At the LDA level, In$_2$B$_2$P$_3$Sb (#160) shows a volume of 19.4 Å³ per atom.